1. aqueous cleavage of the Si-C bond of Si(OH)3-CH2NH2 (a cluster model of a low-k film, as made or after a plasma) by HF2⁻, 3 further explicit waters, etchant at 1 mol/L, associative path: ωB97M-V/SMD//B3LYP-D4 (remark: this method missed its lab check; B3LYP-D4 and ωB97M-V disagree, so the saddle may be misplaced) gas-phase electronic contribution to the activation free energy at 25 °C 51.5 kJ/mol, continuum solvation correction ΔΔG_solv to the free-energy barrier at 25 °C 57.6 kJ/mol, zero-point energy contribution to the Gibbs free energy of activation at 25 °C -4.8 kJ/mol, thermal enthalpy correction to ΔG‡ (excluding ZPE) at 25 °C -0.1 kJ/mol, −TΔS‡ at 25 °C 0.4 kJ/mol
2. dissociative attachment process e + AlCl2(OCH2CF3) → Cl + AlCl(OCH2CF3)⁻ in the gas phase: r2SCAN-D4//ωB97X-D3(BJ) (remark: not checked against measurements) thermodynamic threshold energy at 0 K 2.94 eV
3. the gas-phase reaction Sc(SiMe3)3 → Sc(SiMe3)2 + SiMe3: ωB97M-V//PBE0-D3(BJ) (remark: not checked against measurements) bond dissociation enthalpy at 298 K 208.6 kJ/mol, ΔGr at 298 K and 1 bar 153 kJ/mol, ΔGr at 500 K and 1 bar 113 kJ/mol, ΔGr at 700 K and 1 bar 72 kJ/mol
4. H2F3⁻-induced splitting of the Si–N bond of the water-solvated silicon nitride cluster Si(NH2)2(OH)-NHSiH3, 3 further explicit waters, etchant at 1 mol/L, associative path: LC-ωPBE-D3(BJ)/SMD//B3LYP-D4 (remark: this method missed its lab check; in ωB97M-V/SMD it lies below a neighboring minimum, so is no barrier from that side) fourth transition-state free energy with respect to infinitely separated reactants (hydrogen transfer, 25 °C) -39.7 kJ/mol
5. substitutional W on an Ga site with added H near the amorphous HfO2/amorphous InGaZnO4 interface, 2.8 Å into the amorphous InGaZnO4 from interface 1: HISS (remark: one site in one model; shallow levels aren't counted; includes a wider rearrangement of the stack) charge state stable throughout the band gap of amorphous InGaZnO4 4 e
6. Cl_i in amorphous InGaZnO4, at a site where it rests at charge -1 as a chloride ion, with Cl bonded to In at 2.57 Å, In at 2.71 Å, In at 2.99 Å, Fermi level at the conduction band minimum, against ½Cl2: r2SCAN (remark: a learned potential made the glass; not checked against measurements; one site in one model) formation energy at charge -1 -1.13 eV
7. gaseous BiPh, name: phenylbismuth: binary-encounter-Bethe (BEB) theory on Hartree-Fock orbitals with an ωB97M-V threshold (remark: not checked against measurements) total cross section for ionization by electron impact at 50 eV 16.9 Å², total cross section for ionization by electron impact at 70 eV 17.3 Å², total cross section for ionization by electron impact at 100 eV 16.4 Å², total cross section for ionization by electron impact at 200 eV 12.6 Å², total cross section for ionization by electron impact at 500 eV 7.20 Å², total cross section for ionization by electron impact at 1000 eV 4.32 Å²
8. gas-phase dissociative electron attachment e⁻ + TaF5(PMe3) → TaF4(PMe3) + F⁻: PBE0-D3(BJ)//ωB97X-D3(BJ) (remark: not checked against measurements) thermodynamic threshold energy at 0 K 2.87 eV
9. clean (110) surface of RuAl, surface Al atom (bonded to 6 Ru and 4 Al, and to C of the adsorbate; level with the adsorbate-free surface's top heavy atom) beside intact adsorbed CH2, coverage 1.00 per nm²: r2SCAN ΔSCF on r2SCAN+rVV10 geometries (remark: its lab check passed, but had no case like this) ΔEB(Al 2p3/2) relative to the substrate line 0.61 eV, Al 2p3/2 XPS shift due to initial-state effects, measured from the substrate's own peak 0.73 eV, final-state contribution to the Al 2p3/2 core-level shift relative to the substrate peak -0.12 eV
10. bare Co(0001), tricarbonyl(trimethylenemethane)ruthenium adsorbed on a full inhibitor layer of acetic acid (bound by AcOH → C2H3O2* + ½ H2; 6.8 per nm²), 1.47 nm² cell: transition-state theory on optB88-vdW//r2SCAN+rVV10 (remark: not checked against measurements; with estimated vibrations) lg(k_des/s⁻¹), molecular desorption, T = 150 °C 11.9, lg(k_des/s⁻¹), molecular desorption, T = 250 °C 13.0
11. one Ru atom on free-standing monolayer 1H-MoSe2 with a vacancy of one Mo and three of its Se neighbours (cut from the upper face): RPBE on r2SCAN+rVV10 geometries (remark: the same calculation in r2SCAN+rVV10 missed its lab check) binding energy at the most stable site, relative to the free atom (positive = bound) 6.19 eV, energy at the top of the pass-through barrier, relative to the atom far from the sheet -5.10 eV, energy change from an adatom on the pristine sheet to the most stable site -4.28 eV, energy at the through-sheet saddle point with respect to an adatom on the defect-free sheet -3.20 eV
12. a-SiO2 (4.1 OH/nm²), etch step (*O)3SiF + HCl(g) + H2O(g) → (*O)2SiClF + *OH + H2O(g) (HCl breaking the Si-O back bond, with H2O as the proton's relay), at the Si that starts bonded to F at 1.58, O at 1.60, O at 1.61 and O at 1.63 Å, whose 1.63 Å bond breaks, 1.45 nm² cell: HSE06-D3(BJ)//r2SCAN+rVV10 with a ωB97M-V cluster correction (remark: not checked against measurements; one patch of a glass that a learned potential made; one site of one small amorphous model; the reference surface relaxed to a lower form; the surface is metastable, as it has a lower form) coadsorption energy E_coads of both reactant molecules (negative = bound) -0.85 eV, energy of the separated products relative to the separated reactants -0.66 eV, energy of the adsorbed products relative to the separated reactants -1.41 eV, energy required to desorb the volatile reaction product 0.75 eV